Computed values

LDA gives orthorhombic Sb2Te3 (110) [Fdd2, No. 43] (9.5 Å thick film) an ionization energy of 4.69 eV.
HSE06 predicts that tetragonal Cs2GeCl4Br2 (101) [I4/mmm, No. 139] (11.9 Å thick film) has a calculated smallest direct gap of 3.182 eV.
HSE06 predicts that tetragonal BaCuGe3 (100) [I4mm, No. 107] (4.5 Å thick film) (remark: doubtful: it includes the strain energy of another functional's geometry) has a surface energy of 0.66 J/m2.
optB88-vdW gives monoclinic Li2Ba2ZrS5 (010) [C2/m, No. 12] (4.0 Å thick film) (remark: doubtful: it includes the strain energy of another functional's geometry) a surface energy of 0.63 J/m2.
HSE06 gives a Zn(Ga) center in tetragonal Ti2MnIr2CuGa2 [P-4m2, No. 115] (1 of 8 replaced) a density of states within about 0.4 eV of the Fermi level of 0.236 states/eV per atom.
HSE06 gives orthorhombic Mn2CoB2 [Cmmm, No. 65] a density of states within about 0.4 eV of the Fermi level of 0.206 states/eV per atom, a spin polarisation near the Fermi level of 34.37 % and a largest spin moment on one atom of 3.456 μB.
HSE06 gives a sheet of CaGe2P2 [R-3m] (1 layer) a calculated smallest direct gap of 2.261 eV.
HSE06 gives monoclinic Y2Fe2CSn2 (010) [C2/m, No. 12] (10.1 Å thick film) a calculated band gap of 0.00 eV.
HSE06 predicts that the (11-20) surface of KNaHg2Br6 [R-3] (3.6 Å film) has an ionization energy of 7.20 eV.
LDA gives trigonal Y3ZnGa2 [P-3m1, No. 164] a density of states within about 0.4 eV of the Fermi level of 0.599 states/eV per atom.
PBEsol gives tetragonal SnGe2 (001) [I41/amd, No. 141] (d_slab = 4.5 Å, hydrogen termination) a calculated smallest direct gap of 2.224 eV.
PBEsol predicts that monoclinic Ca4IrZn [C2/c, No. 15] has a volume of 28.0 Å³/atom.
PBEsol gives a Hg(Ag) center in tetragonal LiAgSO4 [I-4, No. 82] (1 of 5 replaced) a calculated widest gap near the Fermi level of 1.996 eV and a calculated gap between filled and empty levels of 0.249 eV.
r2SCAN predicts that trigonal YAgSe2 (10-10) [P-3m1, No. 164] (13.9 Å thick film) has a surface energy of 0.62 J/m2.
optPBE-vdW predicts that orthorhombic SrMgGe (100) [Pnma, No. 62] (7.8 Å thick film) has a work function of 3.51 eV.
HSE06 predicts that a neutral Cu interstitial in TlIn4I5 [Immm] (30-atom cell, from the pure elements) (remark: doubtful: it includes the strain energy of another functional's geometry) has a defect formation energy of 1.97 eV.
r2SCAN predicts that triclinic HfZr4N (110) [P-1, No. 2] (11.1 Å thick film) has a calculated band gap of 0.00 eV.
HSE06 gives monoclinic Cu2In2Se3S [C2, No. 5] a mean electron mass of 0.10 m_e.
PBEsol+DMFT predicts that hexagonal CsVI3 (10-10) [P63/mmc, No. 194] (6.9 Å thick film) (remark: not the ground state) has a largest lasting moment of a d shell in the paramagnet of 3.004 μB and a largest instantaneous moment of a d shell of 3.088 μB.
HSE06 predicts that the (010) surface of Sc4GaN5 [Immm] (4.5 Å film) (remark: doubtful: it includes the strain energy of another functional's geometry) has a surface energy of 1.11 J/m2.
r²SCAN+SOC predicts that a Cu(Zn) center (site 1 of 6) in monoclinic Mg2Zn6S7Se [Cm, No. 8] (1 of 12 replaced) has a substitution energy of 1.96 eV.
PBEsol predicts that orthorhombic Pb3Sn2SeTe4 [Imm2, No. 44] (remark: without LO-TO splitting) has a top optical phonon of 125 cm-1.
When undoped MgTiO3 (R-3) is measured, the band gap is 3.7 eV (298 K). sX-LDA gives a Fe(Mg) center in ilmenite MgTiO3 (1 of 8 replaced) a calculated widest gap near the Fermi level of 3.122 eV, a calculated gap between filled and empty levels of 1.742 eV, a net spin moment of the cell of 4 μB and a largest spin moment on one atom of 3.805 μB.
PBEsol predicts that monoclinic NiLi6 [C2/m, No. 12] has a calculated band gap of 0.00 eV.
r2SCAN predicts that a neutral N vacancy in Zr3NO [R-3] (30-atom cell) has a mean outward shift of the defect site's first shell of neighbours of 0.050 Å and a largest shift of a host atom of 0.073 Å.
r2SCAN gives monoclinic ScZr2Au6 [C2/m, No. 12] a lattice constant a of 5.005 Å, a lattice constant b of 15.52 Å, a lattice constant c of 5.012 Å, a density of 13.83 g/cm³, a mean distance to the nearest neighbour of 2.875 Å and a β of the conventional cell of 119.6 °.
AM05 gives tetragonal Mn4RhCo3 (100) [I4/mmm, No. 139] (4.0 Å thick film) a work function of 3.71 eV.
HSE06 predicts that the (001) surface of Y6CoBr10 [P-1] (8.4 Å film) has an ionization energy of 4.34 eV.
Experiment gives undoped OsSi2 (β-FeSi2 type, orthorhombic, Cmce) a band gap of 1.4 eV (300 K, indirect). WC gives an Ir(Os) center (site 1 of 2) in orthorhombic OsSi2 [Cmce, No. 64] (1 of 16 replaced) a calculated widest gap near the Fermi level of 0.652 eV and a calculated gap between filled and empty levels of 0.000 eV.
r2SCAN gives a V(Ga)^0 center (next to 4 N) in tetragonal Ga3N2P [I-4m2, No. 119] (relative to the pure elements, supercell of 30 atoms) a defect formation energy of 5.18 eV.
PBEsol predicts that a P(Bi) center in rhombohedral GeBi2Te4 [R-3m, No. 166] (1 of 8 replaced) (remark: doubtful: it includes the strain energy of another functional's geometry) has a substitution energy of 1.21 eV.
r2SCAN gives the (110) surface of V2MoCr [P4/mmm] (8.4 Å film) a density of states within about 0.2 eV of the Fermi level of 0.987 states/eV per atom.